First-principles data

SiBr4 on an amorphous Al2O3 film surface with [OH] = 7.2 nm⁻², molecularly adsorbed at 0.90 per nm² by r²SCAN+rVV10 (remark: not checked against measurements; one small patch, and a learned potential made the glass; the surface is metastable, as it has a lower form; at best metastable, as a reacted form is lower in r2SCAN+rVV10) -> adsorbate binding energy Eb (more negative = stronger binding) -0.97 eV
SiH3CH3 adsorbed on NiSi(111) exposing both Ni and Si atoms by RPBE//rev-vdW-DF2 (remark: the same calculation in rev-vdW-DF2 missed its lab check) -> adsorption energy ΔE_ads (exothermic negative) 0.15 eV, reaction energy to form it from the gases CH4, SiH4 and H2 0.47 eV
adsorbed Cl atom on IrAl(110) with mixed Al–Ir termination by RPBE//rev-vdW-DF2 (remark: the same calculation in rev-vdW-DF2 missed its lab check) -> adsorption energy ΔE_ads (exothermic negative) -2.78 eV, energy of formation from HCl(g) and H2(g) -0.58 eV
H2O adsorbed on bare α-quartz SiO2(0001), closed by siloxane bridges, coverage 0.70 per nm², intact by RPBE-D3//r²SCAN+rVV10 (remark: not checked against measurements) -> adsorbate binding energy Eb (more negative = stronger binding) -0.20 eV
SiCl2 adsorbed on Si-terminated Mo5Si3(110) by RPBE//rev-vdW-DF2 (remark: the same calculation in rev-vdW-DF2 missed its lab check) -> adsorption energy ΔE_ads (exothermic negative) -1.82 eV, reaction energy to form it from the gases HCl, SiH4 and H2 -1.90 eV
Cl(ads) on bare Rh(111), atomic adsorption, 1.01 adsorbates per nm² by vdW-DF2 (remark: the same calculation in r2SCAN+rVV10 missed its lab check) -> adsorbate binding energy Eb (more negative = stronger binding) -3.02 eV, E(adsorbate/surface) − E(surface) − ½E(Cl2) -1.88 eV
SiMe3Cl adsorbed on bare rutile TiO2(110), molecularly adsorbed at 0.87 per nm² by r²SCAN+rVV10 (remark: not checked against measurements; depends on the slab's thickness; at best metastable, as a reacted form is lower in r2SCAN+rVV10) -> adsorbate binding energy Eb (more negative = stronger binding) -0.93 eV
Hf(OiPr)4 adsorbed on 4H-SiC(0001), with one OH on each top Si atom, molecularly adsorbed at 0.56 per nm² by HSE06-D3//r²SCAN+rVV10 (remark: not checked against measurements; an idealized termination; counts from the monomer, though the vapour can be largely dimers) -> adsorbate binding energy Eb (more negative = stronger binding) -1.16 eV